Computed values

With r²SCAN+U, we obtain for Ag₃Ni₂PtO₆ (C2/m) a magnitude of the Ni spin magnetic moment with spin-orbit coupling of 1.57 μ_B and a net μ_spin (SOC) of 3.02 μB per formula unit.